First-principles data

C2 N2 Nb1 Ti3 [Pm], neutral Ti monovacancy (site 2 of 4), 32-atom supercell, referenced to the pure elements by r2SCAN+SOC → defect formation energy 4.4 eV